Simulation summary

Q: What does r2SCAN meta-GGA give for hexagonal Os (P6_3/mmc) (pure shear stress on the (0001) plane in the [2-1-10] direction)?
A: The shear modulus (at small strain) is 277 GPa.

Task: estimate the r2SCAN meta-GGA result for MgAl2O4 (Fd-3m) (spinel structure, in shear on (111) along [11-2], other stresses relaxed).
Answer: shear modulus (at small strain) 78 GPa

Task: estimate the r2SCAN meta-GGA result for CdS (P63mc) (wurtzite structure, in shear on (0001) along [1-100], other stresses relaxed).
Answer: shear modulus (at small strain) 14.9 GPa